Computed values

caesium bromide (CsBr) (No. 225), lattice parameters set to CsCl values by PBEsol => mean electron mass 0.34 m_e